According to TM, a neutral Te vacancy (site 3 of 7) in Nb3WSeTe7 [Cm] (36-atom cell) has a density of states N(E) averaged over approximately E_F ± 0.4 eV of 0.764 states/eV per atom.
According to r2SCAN meta-GGA, a scandium-for-hafnium substitution in trigonal HfTiP [P31m] (1 in 9) has a density of states N(E) averaged over approximately E_F ± 0.4 eV of 0.733 states/eV per atom.
At the BLYP level, a neutral aluminum-on-indium antisite defect (site 2 of 4) in monoclinic In₂Al₂N₃As [Pm] (32-atom cell) shows a density of states N(E) averaged over approximately E_F ± 0.4 eV of 0.121 states/eV per atom.
At the HSE06 hybrid DFT level, tetragonal La₂TaIr₃Si₄ [P-4m2] shows a density of states N(E) averaged over approximately E_F ± 0.4 eV of 0.460 states/eV per atom.
According to DFT-LDA, Cu substituting for Ni in Ni3C [P6322] (1 in 18) has a density of states N(E) averaged over approximately E_F ± 0.4 eV of 0.643 states/eV per atom.
According to r2SCAN meta-GGA, monoclinic Ti₅Ru₈Al₃ [P2/m] has a density of states N(E) averaged over approximately E_F ± 0.4 eV of 0.413 states/eV per atom.
According to HSE06 hybrid DFT, neutral carbon at an interstitial site in tetragonal AuAl [P4/nmm] (32-atom cell) has a density of states N(E) averaged over approximately E_F ± 0.4 eV of 0.192 states/eV per atom.
At the DFT-LDA level, Se [Pm-3m] shows a density of states N(E) averaged over approximately E_F ± 0.4 eV of 0.498 states/eV per atom.